Simulation summary

Ca4Mg3CoS8 (#42); PET-OMat-S (machine-learned potential); volume: 21 Å³/atom
2H-SnS2 (P-3m1), As substituting for Sn, 1 in 9; r²SCAN+rVV10; substitution energy: 2.0 eV